Computed values

Formula, Case, Functional, Remark, Result
bare β-Si3N4 (10-10) surface, "surface N atom (bonded to 4 Si; 1.9 Å below the adsorbate-free surface's top heavy atom) beside intact adsorbed Hf(NMe2)4, coverage 0.76 per nm²", PBEsol ΔSCF on r2SCAN+rVV10 geometries, "its lab check passed, but had no case like this; at best metastable, as a reacted form is lower; a bond of the surface opens", "N 1s BE (vs. E_vac of the adsorbate-free surface, one-point calibration to experiment) 404.21 eV; N 1s BE shift from the substrate signal 0.55 eV"
AlN(10-10) with one NH2 on each surface Al atom and one H on each surface N atom, "N atom (in C9H17N2Zr; bonded to 2 C and Zr; accepting an H bond from N; one of 2 alike) of the adsorbed product of the step N-H* + ZrCp(NMe2)3 → N-Zr(C5H5)(NMe2)2* + HNMe2, coverage 1.08 per nm²", r2SCAN ΔSCF on r2SCAN+rVV10 geometries, "its lab check passed, but had no case like this; the product may have lower forms", "N 1s BE (vs. E_vac of the adsorbate-free surface, one-point calibration to experiment) 401.28 eV; N 1s BE shift from the substrate signal 0.41 eV; ΔBE_initial(N 1s) vs. substrate peak 0.03 eV; core-hole screening contribution to the N 1s BE shift relative to the substrate signal 0.38 eV"
bare (110)-oriented tungsten surface, "N atom (in NH2; bonded to 2 H, and to 2 W of the surface) of the adsorbed product of the step NH3 → NH2* + H* (NH3 dissociates at a bond to H), coverage 0.88 per nm²", RPBE ΔSCF on r2SCAN+rVV10 geometries, "its lab check passed, but had no case like this; the product may have lower forms", "N 1s binding energy (referenced to the Fermi level, calibrated to one measured line) 398.27 eV"
"hydroxylated α-cristobalite SiO2(101) (single silanols, 4.9 OH/nm²)", "N atom (in C5H12CuNO; bonded to 3 C and Cu) of the adsorbed product of the step O-H* + Cu(dmap)2 → O-Cu(dmap)* + Hdmap (dmap = 1-dimethylamino-2-propoxo), coverage 0.61 per nm²", PBEsol ΔSCF on r2SCAN+rVV10 geometries, "its lab check passed, but had no case like this; the product may have lower forms", "N 1s BE (vs. E_vac of the adsorbate-free surface, one-point calibration to experiment) 406.52 eV"
"fully NH-covered TiN(111), with NH on the N sites that continue the bulk lattice", "surface N atom (bonded to 3 Ti, and to Zn of the adsorbate; level with the adsorbate-free surface's top heavy atom) beside the adsorbed product of the step N-H* + ZnEt2 → N-ZnEt* + C2H6, coverage 1.08 per nm²", PBEsol ΔSCF on r2SCAN+rVV10 geometries, "its lab check passed, but had no case like this; an idealized termination; the product may have lower forms", "N 1s binding energy (referenced to the Fermi level, calibrated to one measured line) 396.27 eV; N 1s BE shift from the substrate signal -1.17 eV"
OH-terminated amorphous InGaZnO4 (6.9 OH nm⁻²), "N atom (in C12H33HfN4; bonded to 2 C and Hf, and to Ga of the surface) of reacted Hf(NEtMe)4 (turned into C12H33HfN4 (with H from the slab, on Ga and O)), coverage 0.43 per nm²", PBEsol ΔSCF on r2SCAN+rVV10 geometries, "its lab check passed, but had no case like this; one small patch, and a learned potential made the glass; the surface is metastable, as it has a lower form; other products may be lower", "N 1s BE (vs. E_vac of the adsorbate-free surface, one-point calibration to experiment) 403.29 eV"
wurtzite ZnO(10-10) hydroxylated to 3.0 terminal and 3.0 bridging OH plus 3.0 adsorbed H2O per nm², "N atom (in C6H18N3Sn; bonded to 2 C and Sn; accepting an H bond from O) of the adsorbed product of the step O-H* + Sn(NMe2)4 → O-Sn(NMe2)3* + HNMe2, coverage 0.75 per nm²", HSE06 ΔSCF on r2SCAN+rVV10 geometries, "its lab check passed, but had no case like this; the product may have lower forms", "N 1s BE (vs. E_vac of the adsorbate-free surface, one-point calibration to experiment) 403.14 eV"
bare (0001)-oriented cobalt surface, "N atom (in C2H5N; bonded to 2 C, and to 2 Co of the surface) of the adsorbed product of the step NMe2* → MeN=CH2* + H* (earlier: NMe2 is adsorbed alone), coverage 1.19 per nm²", PBEsol ΔSCF on r2SCAN+rVV10 geometries, "its lab check passed, but had no case like this; the product may have lower forms", "N 1s binding energy (referenced to the Fermi level, calibrated to one measured line) 398.58 eV"
clean (111) surface of Cu2O, "N atom (in H8NSi3; bonded to 3 Si) of reacted trisilylamine (split into H8NSi3 (on Cu and O) and H (on Cu)), coverage 0.81 per nm²", HSE06 ΔSCF on r2SCAN+rVV10 geometries, "its lab check passed, but had no case like this; another termination may be more stable; the surface is metastable, as it has a lower form; other products may be lower", "N 1s BE (vs. E_vac of the adsorbate-free surface, one-point calibration to experiment) 403.34 eV"
sandwich of non-crystalline ZrO2 between TiN(001) slabs (oxygen content raised by 5.2 atoms per nm²), N atom (bonded to 6 Ti at 2.12 to 2.27 Å; 2.9 Å from the defect's centre; 2.2 Å into the electrode from the electrode's outer plane) at O on N's site (in the electrode's outer plane) in a stack, PBEsol ΔSCF on r2SCAN geometries, atoms' shifts narrowly missed their lab check; one small model of the interface, "N 1s BE (vs. E_F, calibrated to one measured line) 397.19 eV; N 1s core-level shift relative to the mean binding energy inside the defect-free electrode -0.30 eV; initial-state (IS) core-level shift ΔE_IS of N 1s, with the mean binding energy inside the electrode of the defect-free system taken as zero -0.25 eV; core-hole relaxation part of the N 1s chemical shift with respect to the average line inside the electrode in the pristine structure -0.05 eV"
amorphous Al2O3 on amorphous InGaZn4O7, "added N atom (bonded to 1 Zn at 1.93 Å, 1 Ga at 1.94 Å and 2 Al at 1.95 to 2.03 Å; 1.2 Å into the amorphous Al2O3 from the interface) at an O vacancy with 2 N in place of 2 O beside it (charge 0; 1.3 Å into the amorphous Al2O3 from the interface) in a stack", r2SCAN ΔSCF on HSE06 geometries, atoms' shifts narrowly missed their lab check; one small model of the interface; includes a wider rearrangement of the stack; atoms move off their sites, "core-level N 1s binding energy (on a scale that puts the mean O 1s line of the amorphous Al2O3 at 531 eV, calibrated to one measured line of each element) 396.48 eV"
"θ-TaN(0001), with a full layer of NH in the places of the next N", "N atom (in Cl3H2NTa; bonded to 2 H and Ta; accepting an H bond from N) of the adsorbed product of the step N-TaCl4* + NH2 → N-TaCl3(NH2)* + Cl (earlier: TaCl5 binds at N-H and loses Cl as HCl), coverage 1.12 per nm²", RPBE ΔSCF on r2SCAN+rVV10 geometries, "its lab check passed, but had no case like this; an idealized termination; the slab is probably too thin, so it may be 0.4 eV off; the product may have lower forms", "N 1s binding energy (referenced to the Fermi level, calibrated to one measured line) 397.93 eV; N 1s BE shift from the substrate signal -0.09 eV"
bare Mo(110), "N atom (bonded to 2 C and W) of intact adsorbed W(NtBu)2(NMe2)2, coverage 0.65 per nm²", PBEsol ΔSCF on r2SCAN+rVV10 geometries, "its lab check passed, but had no case like this; partly dissociated, with a bond stretched by over 18%; at best metastable, as a reacted form is lower", "N 1s binding energy (referenced to the Fermi level, calibrated to one measured line) 398.27 eV"
1 ML H(fcc)/Ru(0001), "N atom (in a molecule with no bond to the surface; bonded to 2 C and Si) of intact adsorbed SiMe3(NMe2), coverage 0.99 per nm²", r2SCAN ΔSCF on r2SCAN+rVV10 geometries, "its lab check passed, but had no case like this; the hole is probably overscreened in this small cell", "N 1s binding energy (referenced to the Fermi level, calibrated to one measured line) 397.84 eV"
Al2O3 on Ge(001), added N atom (bonded to 3 Ge at 1.92 Å; 1.2 Å into the Ge from the interface) at a Ge dangling bond (backed by three Ge) with N in place of the Ge (charge 0; 1.2 Å into the Ge from the interface) in a stack, PBEsol ΔSCF on HSE06 geometries, atoms' shifts narrowly missed their lab check; one small model of the interface; a final state kept from drawing electrons into an empty level, "N 1s BE (vs. Ge VBM, calibrated to one measured peak) 397.42 eV"
OH-terminated amorphous HfO2 (6.7 OH nm⁻²), "N atom (in C7H11HfN; bonded to 2 C and Hf, and to Hf of the surface) of the adsorbed product of the step O-H* + O-Hf(C5H5)(NMe2)2* → (O)2Hf(C5H5)(NMe2)* + HNMe2 (earlier: HfCp(NMe2)3 binds at O-H and loses NMe2 as HNMe2), coverage 0.84 per nm²", r2SCAN ΔSCF on r2SCAN+rVV10 geometries, "its lab check passed, but had no case like this; one small patch, and a learned potential made the glass; the product may have lower forms", "N 1s BE (vs. E_vac of the adsorbate-free surface, one-point calibration to experiment) 402.46 eV"